Computed values

## an O vacancy near the interface of amorphous La2O3 on amorphous HfO2, 1.3 Å into the amorphous HfO2 from interface 1, at a site bonded to 3 Hf + 1 La
HISS results
remark: one site in one model; the glass itself may hold the carrier; not converged with the cell's size; the same calculation in HSE06 missed its lab check
transition level above valence band of amorphous La2O3 (0/-2): 4.77 eV

## an O vacancy with added N near the interface of amorphous La2O3 on amorphous SiO2, 1.8 Å into the amorphous La2O3 from interface 1
TASK results
remark: one site in one model; includes a wider rearrangement of the stack; the same calculation in HSE06 missed its lab check
transition level above valence band of amorphous La2O3 (+1/-1): 1.81 eV